Simulation summary

gaseous AuMe(NCMe), NCMe: acetonitrile
functional: PBE0-D3(BJ)
Au-C bond distance, center to ligand: 2.013 Å
Au-N bond distance, center to ligand: 2.035 Å
partial charge on the central Au from IAO population analysis: 0.31 e
net atomic charge of the central gold atom by Bader partitioning: 0.16 e